Crystal  Space group  Case  Method  Remark  Result  lab value
Bi4GeTe7  P-3m1  -  MPB, on r2SCAN+rVV10 with the gap of HSE06  the shortest wavelength that was tried  min. wavelength for anomalous dispersion (negative β_2) in a waveguide 1443 nm  -
Mg₂CdO₃  P3̄m1  -  phonons at Γ and the response to a field (r2SCAN)  -  relative permittivity ε_r (static, AMSET input) 13.0; effective polar phonon energy 73 meV  -
Cu₂ZnSiTe₃S  Cm  temperature: 300  r2SCAN  -  κ_L along the highest-κ direction at 300 K (r2SCAN, BTE) 6.41 W/(m K); average LTC at 300 K excluding isotope scattering, from r2SCAN Boltzmann transport calculations 6.11 W/(m K); 4ph scattering rate Γ_4ph normalised by the total rate for heat-carrying modes at 300 K (BTE with r2SCAN force constants) 12.2 %; κ-weighted median phonon MFP (r2SCAN, BTE, 300 K) 115.3 nm; a-axis lattice thermal conductivity at 300 K (r2SCAN, phonon BTE) 6.01 W/(m K); κ_L along b at 300 K (r2SCAN, phonon BTE) 6.41 W/(m K)  -
(100) Pd₂AsSe surface  P2₁/c  -  r2SCAN  -  E_surf 0.4 J/m2  -
(201) TlSn₃Te₄ surface  Cmmm  -  r2SCAN+rVV10  -  workfunction 4.6 eV  -
NiRuF₆  R3̄  -  r2SCAN+U+rVV10  -  ΔH_f -2.1 eV/atom  -
Sc₂SnO₅  Cmc2₁  -  r2SCAN  -  net magnetization 0.0 μB per atom  -
SrPbO₂  P2₁/m  temperature: 300  HSE06+D3  -  maximum directional lattice thermal conductivity κ_lat at T = 300 K (BTE with HSE06 force constants) 8.19 W/(m K); direction-averaged LTC in the isotopically pure limit at 300 K (phonon BTE at the HSE06 level) 4.55 W/(m K); τ_4ph⁻¹/τ_tot⁻¹ for heat-carrying phonons at T = 300 K (HSE06, Boltzmann equation) 4.9 %; cutoff MFP giving half of the total lattice thermal conductivity at 300 K by the BTE with the HSE06 hybrid functional 22.4 nm; 300 K lattice thermal conductivity (LTC) along a from the Peierls–Boltzmann equation using HSE06 4.00 W/(m K); phononic thermal conductivity κ_ph parallel to the crystallographic b axis at 300 K from the BTE at the HSE06 level 8.19 W/(m K)  -
(100) anatase titania surface  I4₁/amd  -  r2SCAN  -  E_surf 0.8 J/m2  TiO2 (anatase, I41/amd): mean surface energy 0.7 J/m²
yttrium orthoscandate  Pnma  -  r2SCAN  -  r2SCAN full-QHA average linear CTE at 300 K 8.0 10⁻⁶/K; percentage of the positive CTE contribution offset by negative-Grüneisen modes at 300 K (r2SCAN) 0.00 %  -
Cd₂Si₂AsP₃  C2  -  r2SCAN, of the electrons alone, at long wavelengths  -  optical birefringence 0.049; optical refractive index 3.164  -
TlBSe₃  Cc  -  an optimally tuned hybrid with spin-orbit coupling  -  theoretical band gap 1.7 eV  -
(101̄1) YRh₅ surface  P6/mmm  -  r2SCAN  -  E_surf 2.0 J/m2  -
Y₂FeGaO₆  P2₁/c  -  r2SCAN+U with the gap of HSE06, with independent particles  -  248 nm k value of the film 0.50; refractive index n of the film at 248 nm 2.35  -
CuHg2InS4  I-4  -  HSE06  -  theoretical min. direct gap 0.73 eV; D_calc 6.22 g cm⁻³; ΔE vs. competing phases 0 meV/atom  -
MgZn₂Te₃  Cmc2₁  -  r2SCAN  -  ΔH_f -0.7 eV/atom  -
wurtzite-stannite Cu₂HgGeS₄  Pmn2₁  -  HSE06  -  theoretical band gap 1.2 eV  band gap 1.6 eV (high-temperature orthorhombic)
monoclinic gadolinium orthoniobate  -  -  Boltzmann equation in r2SCAN  without scattering by spins  r2SCAN Boltzmann-transport lattice thermal conductivity anisotropy (highest/lowest direction) at 300 K 1.34; lowest directional κ_L at 300 K (r2SCAN, phonon BTE) 3.85 W/(m K); κ_l,avg (300 K, phonon BTE, r2SCAN) 4.63 W/(m K)  -
TiOF  P4/mmm  -  r2SCAN+rVV10  -  transport spin polarisation P_t (negative for minority spin) 0.00 %; r.m.s. velocity on the Fermi surface 4.86 10⁵ m/s; lowest plasma frequency ω_p along any direction 1.64 eV; ρ_0λ 11.7 10⁻¹⁶ Ω m²; ρλ along the best axis 8.4 10⁻¹⁶ Ω m²; worst-axis ρλ product 54.9 10⁻¹⁶ Ω m²  -
Sr8Bi5Cl  I-4  -  r2SCAN+rVV10  -  atomic volume 36 Å^3/atom  -
TiVGaC  P-3m1  -  r2SCAN  -  atomic volume 13 Å^3/atom  -
Al2TeSe4  I4/m  -  r2SCAN+rVV10  -  bulk elastic modulus 27 GPa  -
AgCdInPo₃  Cm  -  r2SCAN  -  ΔH_f -0.2 eV/atom  -
Fe₅Al₂Si  I4/mmm  -  r2SCAN  -  D_calc 6.33 g cm⁻³; ΔE vs. competing phases 85 meV/atom; cohesive energy per atom 4.56 eV/atom; electronic DOS g(E_F) 0.50 per eV per atom  -